{"formula": "HfZrSn₄S₁₂", "case": "nanosheet, +1% uniaxial strain along the shortest lattice vector", "xc": "PBE", "electron affinity (EA) [eV]": 5.66}
{"formula": "Sb₄S₃SeTe₂", "case": "nanosheet, +1% uniaxial strain along the shortest lattice vector", "xc": "PW91", "remark": "doubtful", "electron affinity (EA) [eV]": 4.61}
{"formula": "CdMnCl₄", "case": "nanosheet, in-plane uniaxial ε = +1%, ⊥ shortest lattice translation", "xc": "PBE", "electron affinity (EA) [eV]": 4.25}
{"formula": "InGaSe₂", "case": "nanosheet", "xc": "HSE03", "remark": "doubtful", "electron affinity (EA) [eV]": 4.33}
{"formula": "CdZnCl4", "case": "sheet, +3% biaxial strain in its plane", "xc": "PW91", "electron affinity (EA) [eV]": 4.25}
{"formula": "Ge2SSe", "case": "sheet, +1% uniaxial strain in its plane, at right angles to a shortest lattice vector", "xc": "PBEsol", "electron affinity (EA) [eV]": 3.42}
{"formula": "VOCl", "case": "sheet, -2% biaxial strain in its plane", "xc": "r2SCAN", "electron affinity (EA) [eV]": 5.55}
{"formula": "InGe₂SbS₅", "case": "nanosheet", "xc": "SCAN", "remark": "doubtful", "electron affinity (EA) [eV]": 4.53}
{"formula": "MgCdCl₄", "case": "nanosheet, in the MgZnCl₄ lattice", "xc": "PW91", "electron affinity (EA) [eV]": 3.66}
{"formula": "InBiSb4Se6Te3", "case": "sheet", "xc": "PBE", "remark": "doubtful", "electron affinity (EA) [eV]": 4.43}
{"formula": "Bi₂Te₃", "case": "nanosheet, in-plane εxx = εyy = +1%", "xc": "PW91", "electron affinity (EA) [eV]": 4.60}
{"formula": "GeSe₂", "case": "nanosheet, in the HfSe₂ lattice", "xc": "HSE06", "electron affinity (EA) [eV]": 5.72}
{"formula": "BAs", "case": "nanosheet", "xc": "LDA", "electron affinity (EA) [eV]": 4.39}
{"formula": "GaSBr", "case": "nanosheet, in the CrSBr lattice", "xc": "PBE", "electron affinity (EA) [eV]": 4.64}
{"formula": "InI", "case": "nanosheet", "xc": "LDA", "electron affinity (EA) [eV]": 2.86}
{"formula": "ZnHgBr4", "case": "sheet", "xc": "PBE", "electron affinity (EA) [eV]": 4.77}